DFT results

Sc2YAlN4 (space group P3m1, #156) by PBEsol -> volume 13.6 A^3/atom
Pb6HgTe7 (space group I4/mmm, #139) by HSE06 -> crystallographic density D_x 8.209 g/cm³, nearest-neighbor distance averaged over all atoms 3.155 Å, lattice parameter a 4.584 Å, lattice parameter c 44.99 Å, Hg-site bond length averaged over the 6 nearest neighbours 3.167 Å